Calculated properties

[r2SCAN] indium aluminum phosphide InAl3P4 (No. 215), Ni atom occupying an Al lattice site (Ni_Al), an ordered alloy (remark: this charge state isn't settled): minimum Ni–P interatomic distance in charge state +1 = 2.22 angstrom, Δr(Ni) from the lattice site, q = +1 = 0.08 angstrom